First-principles data

DD-RSH-CAM gives W on Cd's site in zinc-blende CdS (F-43m) (remark: a charge may not be stable; a further charge may be stable) a highest stable charge of 4 e.
DFT (r2SCAN) predicts that an In atom (neighbours O at 2.01, 2.14, 2.20 and 2.22 Å; H at 1.85 Å; nearest metal Ga at 2.86 Å; 1.85 Å from the defect) at an O vacancy holding one H (charge +1; as H on metal; the missing O was bonded to 3 In and 1 Ga; nearest metals In at 1.9 Å, In at 2.2 Å, In at 2.6 Å, Ga at 2.7 Å and In at 3.8 Å) in amorphous In-Ga-Zn oxide (In:Ga:Zn = 3:2:1) (remark: such values missed their lab check, which had only other elements; a learned potential made the glass) has a quadrupole coupling C_Q of ¹¹⁵In of 144 MHz and a field-gradient asymmetry η of 0.61.
DFT (r2SCAN) gives an isolated 1.73 nm thick (100) slab of Mo (Im-3m, No. 229) (thickness of 11 atomic planes) a relaxed interlayer spacing (layers 1 and 2 from the top) of 1.377 Å, a relaxed interlayer spacing (layers 2 and 3 from the top) of 1.629 Å and a relaxed interlayer spacing (layers 3 and 4 from the top) of 1.551 Å.
hybrid DFT (HSE06) gives Fe at the Sc position in scandium aluminum nitride (ScAl₇N₈) (Cm, No. 8) (ordered alloy) (remark: this method missed its lab check on levels) an emission width at 300 K (hole capture at charge -1) of 0.59 eV.
ωB97M-V//ωB97X-D3(BJ) gives the reaction NbFCl₃(g) + e⁻ → NbCl₃⁺(g) + F⁻(g) + e⁻ (remark: not checked against measurements) a thermochemical threshold energy at 0 K of 10.31 eV.
RPBE//rev-vdW-DF2 predicts that the (10-11) face of niobium silicide (NbSi₂) (P6₄22, No. 181) (outer planes as cut: NbSi/Nb/NbSi/Si at depths of 0.0/0.6/1.2/1.7 Å) (remark: not checked against measurements) has a work function of 3.7 eV. In the lab, NbSi2 (P6222) shows a work function of 4.19 eV (298 K).
HSE06 on r2SCAN geometries predicts that an O atom (bonded to 2 In, 1 Ga and 1 Zn at 1.88 to 2.35 Å) in amorphous multicomponent oxide with In, Ga and Zn cations in a mole ratio of 4:1:1 (quenched structure 3, no defects) (remark: such values missed their lab check; a learned potential made the glass) has a quadrupole coupling C_Q of ¹⁷O of 4.89 MHz.
scalar-relativistic Hartree-Fock predicts that an isolated pair of neutral Be and N atoms (lowest electronic state found, head-on collision, by centre-of-mass energy) (remark: not checked against measurements) has a distance of closest approach (at 1 eV) of 1.250 Å, a distance of closest approach (at 3 eV) of 1.151 Å, a distance of closest approach (at 10 eV) of 0.951 Å, a distance of closest approach (at 30 eV) of 0.749 Å, a distance of closest approach (at 100 eV) of 0.478 Å and a distance of closest approach (at 300 eV) of 0.3061 Å.